Sc4AsP2 (I-42d) was studied in r²SCAN, where its formation energy per atom equals -1.42 eV atom⁻¹.
Ti5MoCu2 (P4mm) was studied in r2SCAN+rVV10, where its formation energy per atom equals -0.06 eV atom⁻¹.